Computed values

the β-(Al0.25Ga0.75)2O3–β-Al0.5In0.5GaO3 heterointerface (substrate: β-Ga2O3(001)) was studied in a dielectric-dependent hybrid+SOC (remark: this method failed a lab check: barrier for holes), where its ΔE_v (β-(Al0.25Ga0.75)2O3 relative to β-Al0.5In0.5GaO3) equals -0.167 eV.

V3Si on Si(001), with segregated Se was studied in DFT-r2SCAN, where its interfacial energy σ equals 1.05 J/m^2.